First-principles data

formula; symmetry; case; functional; remark; result; measured
TiVRu2Si4; P4/mmm, no. 123; -; PET-OMat-S (machine-learned potential); without LO-TO splitting; top zone-centre optical mode 369 cm⁻¹; -
Ti2RhPdGa2; P-6m2, no. 187; -; DFT-PBEsol; without LO-TO splitting; top zone-centre optical mode 303 cm⁻¹; -
BaMgPF; P4/nmm, no. 129; -; DFT-r2SCAN; -; volume 22 Å³/atom; -
Cs2Sr2BiAs; P4mm, no. 99; -; PET-OMAD-S (machine-learned potential); -; compression modulus 16 GPa; -
Au2SiTe3; Cmc21; -; DFT (LDA); -; calculated energy band gap 0.9 eV; -
Ti2Ru5Ir; Amm2, no. 38; -; PET-MAD-S 1.6 (machine-learned potential); -; compression modulus 215 GPa; -
MnFeSi8; Cmmm; -; DFT-HSE06; -; calculated energy band gap 0.0 eV; -
CoCuAg8; Cmmm, no. 65; -; DFT-PBEsol; not the ground state; compression modulus 128 GPa; -
MgCaO2; Pmmn, no. 59; -; vdW-DF-C09; doubtful: it includes the strain energy of another functional's geometry; ΔEf -3.1 eV atom⁻¹; -
AlB3As4; R3m, no. 160; -; AM05; -; volume 16 Å³/atom; -
Cd2HgS2Te; Imm2; -; revTPSS; doubtful: the gap is so narrow that the bands may be inverted; me* 0.05 mₑ; -
1T-SnSe2; P-3m1; +1.5% biaxial strain in the (0001) plane; HSE06+D3(BJ); -; calculated smallest direct gap 1.511 eV; unstrained SnSe2 (CdI2 type (C6), P-3m1): smallest direct gap = 1.62 eV (direct transition, optical absorption)